CCSD(T)//ωB97X-D3(BJ) gives the gas-phase ion-pair formation e⁻ + AsMe2(tBu) → AsMe2⁻ + tBu⁺ + e⁻ (remark: not checked against measurements) a thermochemical onset at 0 K of 8.62 eV.
PBE0-D3(BJ)//ωB97X-D3(BJ) gives the gas-phase ion-pair formation e⁻ + CoCp(C4H6) → Co(C4H6)⁺ + Cp⁻ + e⁻ (ligand: butadiene) (remark: not checked against measurements) a thermochemical onset at 0 K of 8.33 eV.
CCSD(T)//ωB97X-D3(BJ) predicts that the gas-phase dissociative electron attachment e⁻ + Ir(acac) → Ir⁻ + acac (acac: acetylacetonato) (remark: not checked against measurements; some of this molecule's thresholds have a large triples correction) has a thermochemical onset at 0 K of 1.64 eV.
ωB97M-V//ωB97X-D3(BJ) gives the gas-phase ion-pair formation e⁻ + MnCp(CO)(NCMe) → Mn(CO)(NCMe)⁺ (rearranged) + Cp⁻ + e⁻ (NCMe: acetonitrile) (remark: not checked against measurements; a ground state's spin is unsure) a thermochemical onset at 0 K of 6.60 eV.
r2SCAN-D4//ωB97X-D3(BJ) gives the gas-phase ion-pair formation e⁻ + ZrCl2(NMe2) → ZrCl2⁻ + NMe2⁺ (rearranged) + e⁻ (remark: not checked against measurements) a thermochemical onset at 0 K of 8.63 eV.
r2SCAN-D4//ωB97X-D3(BJ) predicts that the gas-phase dissociative ionization e⁻ + NbF5(OMe2) → NbF5 + Me2O⁺ + 2 e⁻ (remark: not checked against measurements) has a thermochemical onset at 0 K of 10.42 eV.
ωB97M-V//ωB97X-D3(BJ) gives the gas-phase dissociative electron attachment e⁻ + Hf(NHtBu)(OMe)3 → Hf(NHtBu)(OMe)2⁻ + OCH3 (remark: not checked against measurements) a thermochemical onset at 0 K of 4.86 eV.
ωB97M-V//ωB97X-D3(BJ) predicts that electron-impact ion-pair formation from gas-phase BCl2(NC4H8) yielding BCl2⁻ and rearranged NC4H8⁺ (ligand: pyrrolidino) (remark: not checked against measurements) has a thermochemical onset at 0 K of 9.23 eV.
CCSD(T)//ωB97X-D3(BJ) gives electron-impact ionization of Ti(allyl)Cl3 in the gas phase with cleavage to allyl⁺ + neutral TiCl3, leaving 2 free electrons (remark: not checked against measurements; some of this molecule's thresholds have a large triples correction) a thermochemical onset at 0 K of 10.12 eV.
r2SCAN-D4//ωB97X-D3(BJ) predicts that gas-phase electron-impact dipolar dissociation of LaCl3(C5H5N) to LaCl3⁻ + C5H5N⁺ + e⁻ (py: pyridine) (remark: not checked against measurements) has a thermochemical onset at 0 K of 8.67 eV.
PBE0-D3(BJ)//ωB97X-D3(BJ) predicts that the gas-phase dissociative ionization e⁻ + ScCl3(thf) → ScCl2(thf)⁺ + Cl + 2 e⁻ (thf: tetrahydrofuran) (remark: not checked against measurements) has a thermochemical onset at 0 K of 11.01 eV.
CCSD(T)//ωB97X-D3(BJ) gives the gas-phase dissociative ionization e⁻ + MoO2(NMe2) → MoO2 + NMe2⁺ (rearranged) + 2 e⁻ (remark: not checked against measurements; some of this molecule's thresholds have a large triples correction) a thermochemical onset at 0 K of 9.76 eV.
r2SCAN-D4//ωB97X-D3(BJ) predicts that the gas-phase dissociative electron attachment e⁻ + VO(OEt)3 → V(OEt)3⁻ + O (remark: not checked against measurements) has a thermochemical onset at 0 K of 6.19 eV.
B2GP-PLYP-D3(BJ)//ωB97X-D3(BJ) gives the gas-phase dissociative electron attachment e⁻ + Zr(NHtBu)(OMe)3 → Zr(OMe)3 + NHtBu⁻ (remark: not checked against measurements) a thermochemical onset at 0 K of 3.35 eV.
PBE0-D3(BJ)//ωB97X-D3(BJ) gives the gas-phase dissociative electron attachment e⁻ + CuF(hfac) → CuF⁻ + hfac (hfac: hexafluoroacetylacetonato) (remark: not checked against measurements) a thermochemical onset at 0 K of 2.06 eV.
CCSD(T)//ωB97X-D3(BJ) gives the gas-phase dissociative ionization e⁻ + PtCp(OH) → PtCp + OH⁺ + 2 e⁻ (remark: not checked against measurements) a thermochemical onset at 0 K of 16.89 eV.
ωB97M-V//ωB97X-D3(BJ) predicts that the gas-phase dissociative electron attachment e⁻ + TeH(OtBu) → TeH + OtBu⁻ (remark: not checked against measurements) has a thermochemical onset at 0 K of 0.25 eV.
r2SCAN-D4//ωB97X-D3(BJ) predicts that the gas-phase dissociative electron attachment e⁻ + SiCl3(hfac) → SiCl3⁻ + hfac (hfac: hexafluoroacetylacetonato) (remark: not checked against measurements) has a thermochemical onset at 0 K of 1.22 eV.
B2GP-PLYP-D3(BJ)//ωB97X-D3(BJ) predicts that the gas-phase dissociative ionization e⁻ + WCl4(OiPr)2 → WCl4(OiPr) + OiPr⁺ (rearranged) + 2 e⁻ (remark: not checked against measurements) has a thermochemical onset at 0 K of 8.94 eV.
r2SCAN-D4//ωB97X-D3(BJ) predicts that the gas-phase dissociative ionization e⁻ + Mo(CO)5(SMe2) → Mo(CO)5⁺ + Me2S + 2 e⁻ (remark: not checked against measurements) has a thermochemical onset at 0 K of 9.87 eV.
B2GP-PLYP-D3(BJ)//ωB97X-D3(BJ) gives the gas-phase dissociative ionization e⁻ + BCl2(hmds) → BCl2⁺ + hmds + 2 e⁻ (hmds: bis(trimethylsilyl)amido) (remark: not checked against measurements) a thermochemical onset at 0 K of 12.96 eV.
CCSD(T)//ωB97X-D3(BJ) gives the gas-phase dissociative ionization e⁻ + Zr(vinyl)4 → Zr(vinyl)3⁺ (rearranged) + C2H3 + 2 e⁻ (remark: not checked against measurements) a thermochemical onset at 0 K of 9.14 eV.
CCSD(T)//ωB97X-D3(BJ) gives the ion-pair process e⁻ + TaF5(OH2) → [TaF5]⁻ + [H2O]⁺ + e⁻ (gas phase) (remark: not checked against measurements) a thermochemical onset at 0 K of 12.29 eV.
CCSD(T)//ωB97X-D3(BJ) predicts that the gas-phase dissociative ionization e⁻ + Ta(NEt)F3 → TaF3 + NEt⁺ (rearranged) + 2 e⁻ (remark: not checked against measurements) has a thermochemical onset at 0 K of 12.81 eV.